{"formula": "NbWTe4", "case": "2D form", "xc": "PET-MAD-S 1.6 (machine-learned potential)", "remark": "doubtful: the cell and its end members may not have kept one structure", "enthalpy of mixing from the two-dimensional end members WTe2 and NbTe2 of the same structure type [meV atom⁻¹]": -14.97}